First-principles data

Mo (Fm$\bar{3}$m, #225)
functional: DFT (LDA)
remark: doubtful: the cell is unstable against strain in DFT
single-crystal elastic constant C11: 139.3 GPa
single-crystal elastic constant C12: 332.7 GPa
single-crystal elastic constant C44: 7.33 GPa